Formula & Space group & System & Method & IP [eV] \\
\hline
rhombohedral ScCl$_{3}$ & R$\bar{3}$ & ultrathin sheet, 1 layer & r2SCAN+D3(BJ) & 8.5 \\
(11$\bar{2}$0)-oriented trigonal ordered Ga$_{0.5}$Al$_{0.5}$BN$_{2}$ surface & P3m1 & 5.7 Å film & DFT-PBEsol & 5.1 \\